Calculated properties

compound, space group, system, functional, defect formation energy [eV]
BaOsO3, Pm-3m, "neutral O vacancy, O-rich", PBEsol, 3.86
kotoite-type cadmium orthoborate, -, "neutral O vacancy, μ_O at the O-rich limit", r2SCAN, 4.46
CdZnP4, #76, "neutral Cd vacancy, μ_Cd at the Cd-rich limit", r²SCAN+rVV10, 3.02
Ag2ZnSnS4, I-42m, "neutral Zn vacancy, Zn-rich", r2SCAN, 3.24
Sc2In2N, #166, "neutral In vacancy, μ_In at the In-rich limit", r2SCAN, 1.62
Bi2O3 (bismuth(III) oxide), #205, "neutral Bi vacancy, μ_Bi at the Bi-rich limit", r2SCAN, 4.91
NiPd3Si4, #26, "neutral Ni vacancy, μ_Ni at the Ni-rich limit", r2SCAN, 1.85
La5Ag2Sb, #140, "neutral Sb vacancy, μ_Sb at the Sb-rich limit", r²SCAN+rVV10, 3.60
BaAc2S4, #122, "neutral S vacancy, μ_S at the S-rich limit", r²SCAN+rVV10, 4.93
AgCuWTe4, #23, "neutral Cu vacancy, μ_Cu at the Cu-rich limit", r²SCAN+rVV10, 1.03
2H-tungsten sulfoselenide, -, "neutral W vacancy, μ_W at the W-rich limit", r²SCAN+rVV10, 5.98
La3Si6N11, #100, "neutral N vacancy, μ_N at the N-rich limit", r2SCAN, 4.66
AgMg6AlSn8(BO3)16, R-3, "neutral O vacancy, O-rich", r2SCAN, 4.09
Pr8O7Br8, #115, "neutral Pr vacancy, μ_Pr at the Pr-rich limit", r²SCAN+rVV10, 4.21
Y3Ni2RhAs3, #63, "neutral Y vacancy, μ_Y at the Y-rich limit", r2SCAN, 4.53
CuMg2N2, I4/mmm, "neutral Mg vacancy, Mg-rich", r²SCAN+rVV10, 3.93
BaCoN, #62, "neutral N vacancy, μ_N at the N-rich limit", r2SCAN, 2.88
pyrochlore yttrium pyrogermanate, #227, "neutral O vacancy, μ_O at the O-rich limit", PBEsol, 4.99
FeGaAlSe4, #156, "neutral Ga vacancy, μ_Ga at the Ga-rich limit", r2SCAN, 0.81
monoclinic ferric arsenate, #14, "neutral O vacancy, μ_O at the O-rich limit", r²SCAN+rVV10, 2.45
BaNi2(AsO4)2, #148, "neutral O vacancy, μ_O at the O-rich limit", r2SCAN, 2.35
Mg2TiO4, P4122, "neutral O vacancy, O-rich", r2SCAN, 6.55
In3Al5O12, #230, "neutral O vacancy, μ_O at the O-rich limit", r2SCAN, 5.88
Ca2MgCdAs2Te, #160, "neutral Te vacancy, μ_Te at the Te-rich limit", r²SCAN+rVV10, 4.47
MgTlAs, P21/m, "neutral Mg vacancy, Mg-rich", r2SCAN, 2.28
GdRh3, #166, "neutral Rh vacancy, μ_Rh at the Rh-rich limit", r2SCAN, 1.11
La4YAu2Bi, #140, "neutral Bi vacancy, μ_Bi at the Bi-rich limit", r²SCAN+rVV10, 3.88
NiTeO3 (nickel tellurite), #182, "neutral O vacancy, μ_O at the O-rich limit", r²SCAN+U, 3.28
BaHf4N6, Cmmm, "neutral N vacancy, N-rich", r2SCAN, 4.01
NaInSe2, #166, "neutral In vacancy, μ_In at the In-rich limit", r²SCAN+rVV10, 5.00
Hf4AgHg, P4/mmm, "neutral Ag vacancy, Ag-rich", r²SCAN+rVV10, 1.62
Zn4GaAl5Se12, #1, "neutral Zn vacancy, μ_Zn at the Zn-rich limit", r²SCAN+rVV10, 2.90